DFT results

At the unimolecular rate theory on r2SCAN-D4//PBE0-D3(BJ) level, gaseous Co(acac)3 (10 Pa in 100 Pa of N2, acac: acetylacetonate) (remark: the same calculation in ωB97M-V missed its lab check on main-group rates; the fastest channel needs a change of spin, so may be far slower) shows a log10 of the upper-bound overall first-order rate of one-step unimolecular decomposition in s⁻¹ at 100 °C of -11.5, a log10 of the upper-bound overall first-order rate of one-step unimolecular decomposition in s⁻¹ at 200 °C of -4.1, a log10 of the upper-bound overall first-order rate of one-step unimolecular decomposition in s⁻¹ at 300 °C of 0.7, a log10 of the upper-bound overall first-order rate of one-step unimolecular decomposition in s⁻¹ at 400 °C of 4.1 and a T(k_tot,upper = 0.01 s⁻¹) for one-step unimolecular decomposition of 240 °C. According to unimolecular rate theory on PBE0-D3(BJ), gaseous Al(CH3CH(CH2)CH3)2(hfac) (10 Pa in 100 Pa of N2, hfac: hexafluoroacetylacetonate) (remark: the same calculation in ωB97M-V missed its lab check on main-group rates; faster routes may be missing) has a log10 of the upper-bound overall first-order rate of one-step unimolecular decomposition in s⁻¹ at 100 °C of -10.3, a log10 of the upper-bound overall first-order rate of one-step unimolecular decomposition in s⁻¹ at 200 °C of -3.7, a log10 of the upper-bound overall first-order rate of one-step unimolecular decomposition in s⁻¹ at 300 °C of 0.7, a log10 of the upper-bound overall first-order rate of one-step unimolecular decomposition in s⁻¹ at 400 °C of 3.7 and a T(k_tot,upper = 0.01 s⁻¹) for one-step unimolecular decomposition of 235 °C. According to unimolecular rate theory on CCSD(T)//PBE0-D3(BJ), gaseous MoBr4 (10 Pa in 100 Pa of N2) (remark: the same calculation in ωB97M-V missed its lab check on main-group rates) has a log10 of the upper-bound overall first-order rate of one-step unimolecular decomposition in s⁻¹ at 100 °C of -21.1, a log10 of the upper-bound overall first-order rate of one-step unimolecular decomposition in s⁻¹ at 200 °C of -13.7, a log10 of the upper-bound overall first-order rate of one-step unimolecular decomposition in s⁻¹ at 300 °C of -9.0, a log10 of the upper-bound overall first-order rate of one-step unimolecular decomposition in s⁻¹ at 400 °C of -5.8 and a T(k_tot,upper = 0.01 s⁻¹) for one-step unimolecular decomposition of 585 °C. According to unimolecular rate theory on ωB97M-V//PBE0-D3(BJ), gaseous RhF3 (10 Pa in 100 Pa of N2) (remark: this method missed its lab check on main-group rates; unsure, as CCSD(T) disagrees) has a log10 of the upper-bound overall first-order rate of one-step unimolecular decomposition in s⁻¹ at 100 °C of -19.6, a log10 of the upper-bound overall first-order rate of one-step unimolecular decomposition in s⁻¹ at 200 °C of -13.1, a log10 of the upper-bound overall first-order rate of one-step unimolecular decomposition in s⁻¹ at 300 °C of -8.8, a log10 of the upper-bound overall first-order rate of one-step unimolecular decomposition in s⁻¹ at 400 °C of -5.9 and a T(k_tot,upper = 0.01 s⁻¹) for one-step unimolecular decomposition of 615 °C. At the unimolecular rate theory on CCSD(T)//PBE0-D3(BJ) level, gaseous NiI2 (10 Pa in 100 Pa of N2) (remark: the same calculation in ωB97M-V missed its lab check on main-group rates; the program warned about an electronic state; spin-orbit coupling is treated only roughly) shows a log10 of the upper-bound overall first-order rate of one-step unimolecular decomposition in s⁻¹ at 100 °C of -19.8, a log10 of the upper-bound overall first-order rate of one-step unimolecular decomposition in s⁻¹ at 200 °C of -13.5, a log10 of the upper-bound overall first-order rate of one-step unimolecular decomposition in s⁻¹ at 300 °C of -9.5, a log10 of the upper-bound overall first-order rate of one-step unimolecular decomposition in s⁻¹ at 400 °C of -6.6 and a T(k_tot,upper = 0.01 s⁻¹) for one-step unimolecular decomposition of 680 °C. According to unimolecular rate theory on PBE0-D3(BJ), gaseous H2 (10 Pa in 100 Pa of N2) (remark: the same calculation in ωB97M-V missed its lab check on main-group rates) has a log10 of the upper-bound overall first-order rate of one-step unimolecular decomposition in s⁻¹ at 100 °C of -50.1, a log10 of the upper-bound overall first-order rate of one-step unimolecular decomposition in s⁻¹ at 200 °C of -37.9, a log10 of the upper-bound overall first-order rate of one-step unimolecular decomposition in s⁻¹ at 300 °C of -30.1 and a log10 of the upper-bound overall first-order rate of one-step unimolecular decomposition in s⁻¹ at 400 °C of -24.5. According to unimolecular rate theory on ωB97M(2)//PBE0-D3(BJ), gaseous CHCCHCHCHO (10 Pa in 100 Pa of N2) (remark: the same calculation in ωB97M-V missed its lab check on main-group rates; faster routes may be missing) has a log10 of the upper-bound overall first-order rate of one-step unimolecular decomposition in s⁻¹ at 100 °C of -31.7, a log10 of the upper-bound overall first-order rate of one-step unimolecular decomposition in s⁻¹ at 200 °C of -21.4, a log10 of the upper-bound overall first-order rate of one-step unimolecular decomposition in s⁻¹ at 300 °C of -14.6, a log10 of the upper-bound overall first-order rate of one-step unimolecular decomposition in s⁻¹ at 400 °C of -9.9 and a T(k_tot,upper = 0.01 s⁻¹) for one-step unimolecular decomposition of 675 °C. At the unimolecular rate theory on CCSD(T)//PBE0-D3(BJ) level, gaseous Ti(C6H6)2 (10 Pa in 100 Pa of N2) (remark: the same calculation in ωB97M-V missed its lab check on main-group rates; the fastest channel needs a change of spin, so may be far slower; the program warned about an electronic state; a ground state's spin is unsure) shows a log10 of the upper-bound overall first-order rate of one-step unimolecular decomposition in s⁻¹ at 100 °C of -34.8, a log10 of the upper-bound overall first-order rate of one-step unimolecular decomposition in s⁻¹ at 200 °C of -23.1, a log10 of the upper-bound overall first-order rate of one-step unimolecular decomposition in s⁻¹ at 300 °C of -15.5, a log10 of the upper-bound overall first-order rate of one-step unimolecular decomposition in s⁻¹ at 400 °C of -10.2 and a T(k_tot,upper = 0.01 s⁻¹) for one-step unimolecular decomposition of 650 °C.